Simulation summary

formula; space group; case; theory; true shear stress (at 1.4% shear strain) [GPa]; true shear stress (at 3.5% shear strain) [GPa]; true shear stress (at 7% shear strain) [GPa]; true shear stress (at 10.5% shear strain) [GPa]; true shear stress (at 14% shear strain) [GPa]; true shear stress (at 17.5% shear strain) [GPa]
silicon (Si); Fd3̄m; ordered As-for-Si substitution (1 per 16 Si sites), electrically neutral F4̄3m cell of Si₁₅As, shear loading along [112̄] on (111), fully relaxed apart from the imposed shear; DFT (r2SCAN); 0.56; 1.28; 2.30; 3.29; 4.48; 5.65